Simulation summary

According to DFT-HSE06, HgGa2SiAs4 (I-42m) has a calculated energy gap of 0.88 eV.
At the DFT-HSE06 level, Cs6CdTl6Pb6 (R-3) shows a calculated energy gap of 0.76 eV.
At the an optimally tuned hybrid with spin-orbit coupling level, BiHfVO6 (P21212) shows a calculated energy gap of 4.22 eV.
According to DFT-r2SCAN, CrRu5B12 (P-6m2) has a calculated energy gap of 0.00 eV.
According to r²SCAN+U, Ba4SrFeOs2O12 (P4) has a calculated energy gap of 0.10 eV.
According to DFT-r2SCAN, Ca2PbTi2Ta2O12 (P1) has a calculated energy gap of 2.66 eV.
At the r²SCAN+rVV10 level, BiSb3SiTe3 (P-31m) (spin polarisation off) shows a calculated energy gap of 0.00 eV.
At the DD-r²SCANH with spin-orbit coupling level, LaY2Si6N11 (P4bm) shows a calculated energy gap of 5.05 eV.
At the DFT-HSE06 level, Li2Be2AsP (P4/nmm) shows a calculated energy gap of 1.51 eV.
In the lab, SnO2 (P42/mnm) shows a band gap of 3.6 eV (n-type). According to DD-RSH-CAM with spin-orbit coupling, rutile tin(IV) oxide has a calculated energy gap of 4.14 eV.
According to DFT-r2SCAN, InGaPb2 (P2/c) has a calculated energy gap of 0.00 eV.
According to r²SCAN+U, BaCu6O4 (I4122) has a calculated energy gap of 1.38 eV.
According to r²SCAN+rVV10, ZnAlAsTe (R3m) has a calculated energy gap of 1.61 eV.
At the DFT-HSE06 level, Ta2O3Br3 (Pmmm) shows a calculated energy gap of 1.67 eV.
At the r²SCAN+U level, SrThV2O8 (I-4) shows a calculated energy gap of 3.34 eV.
At the DFT-r2SCAN level, La2Ti2SiO9 (C2/m) shows a calculated energy gap of 3.10 eV.